Computed values

Crystal & Space group & Theory & Result \\
\hline
triclinic Rb2Li2SiO4 & P-1, no. 2 & r²SCAN & enthalpy of formation -2.3 eV atom⁻¹ \\
MoSe2: monolayer MoSe2 with 1 Mo, 1 Ti and 1 H added, structure db06d0 & - & PBEsol & energy change from the start -0.81 eV \\
rhombohedral RbPrS2 & R-3m, no. 166 & r2SCAN+rVV10 & enthalpy of formation -2.1 eV atom⁻¹ \\
TlCaI3 & Pnma & r²SCAN & optical dielectric constant 4.52 \\
trigonal NaTlMg2Cl6 & P-31m, no. 162 & PBE0 & E_g (PBE0) 6.43 eV \\
BaWS4 & I-4 & HSE & theoretical bandgap 2.4 eV \\
hexagonal Rh6AgGe3Sb & P-6m2, no. 187 & r²SCAN & volume 16 Å³ per atom \\
B-type CoSi2/Si (1/3 As in plane 2, doping 3 × 10²⁰ cm⁻³) & - & GGA-PBEsol & work of separation W_sep 3.02 J/m2 \\
monoclinic Rb2BaHgF6 & P21/c, no. 14 & r²SCAN & density 5.04 g/cc; ΔE vs. competing phases 52 meV per atom; cohesive energy (E_coh) 3.80 eV atom⁻¹ \\
hexagonal TiNbB4 & P6/mmm, no. 191 & r²SCAN & enthalpy of formation -1.0 eV atom⁻¹ \\
rhombohedral Sr2Mo2Ni15 & R-3m, no. 166 & r²SCAN & enthalpy of formation 0.0 eV atom⁻¹ \\
InP: the InP(110) surface with 2 O, 1 Si and 2 H added, structure f26835 & - & r²SCAN & energy change from the start -0.80 eV \\